Simulation summary

Task: estimate the r2SCAN on HSE06 geometries result for the complex formed by a strontium substitutional on zirconium and a fluorine substitutional on oxygen in monoclinic zirconia (P2$_1$/c) (charge 0, spin 1/2, on the O site with 3 Zr at a mean 2.09 Å, about C1 symmetry, nucleus: Zr with 7 O at 2.04 to 2.31 Å, 3.94 Å from the atom with the most spin) (remark: this charge is never the stable one; the sign means little, as η is near 1).
Answer: ⁹¹Zr nuclear quadrupole coupling constant (NQCC) -22.1 MHz

Task: estimate the HSE06 hybrid DFT result for Pt on Hf's site in HfZrO4 (Pc) (polar orthorhombic phase, Hf and Zr in alternate (001) planes, charge +1, spin 1/2, about C1 symmetry, nucleus: Zr with 7 O at 2.01 to 2.38 Å, 2.38 Å from the atom with the most spin) (remark: not checked against measurements).
Answer: ⁹¹Zr nuclear quadrupole coupling constant (NQCC) -47.3 MHz and EFG asymmetry (V$_{xx}$ − V$_{yy}$)/V$_{zz}$ 0.38

Task: estimate the DD-PBE0 on HSE06 geometries result for a nitrogen substitutional on oxygen in ZrSiO$_4$ (zirconium silicate) (I4$_1$/amd) (charge +2, spin 1/2, about C1 symmetry, nucleus: Zr with 8 O at 2.04 to 2.53 Å, 3.43 Å from the atom with the most spin) (remark: a lower, rearranged state exists).
Answer: ⁹¹Zr nuclear quadrupole coupling constant (NQCC) -44.8 MHz and Voronoi spin population of the atom 0.005 electrons